Simulation summary

isolated Cu⁰–Sn⁰ atom pair, energies in the center-of-mass system, collision at zero impact parameter, lowest state found
functional: scalar-relativistic Hartree-Fock
remark: not checked against measurements
closest-approach distance at 1000 eV: 0.625 Å
closest-approach distance at 3000 eV: 0.4519 Å

isolated Tc⁰–Hf⁰ atom pair, energies in the center-of-mass system, collision at zero impact parameter, lowest state found
functional: scalar-relativistic LDA
remark: not checked against measurements
closest-approach distance at 300 eV: 0.926 Å
closest-approach distance at 1000 eV: 0.704 Å
closest-approach distance at 3000 eV: 0.521 Å